DFT results

bare cubic TaN(100), distorted, surface Ta atom (bonded to 5 N, and to N of the adsorbate; 0.6 Å below the adsorbate-free surface's top heavy atom; one of 2 alike) beside intact adsorbed SiH2(NEt2)2, coverage 0.65 per nm² / RPBE ΔSCF on r2SCAN+rVV10 geometries (remark: its lab check passed, but had no case like this; the thin slab distorts; the surface is metastable, as it has a lower form; the slab is probably too thin, so it may be 0.4 eV off) / Ta 4f7/2 core-level shift with respect to the substrate line -0.22 eV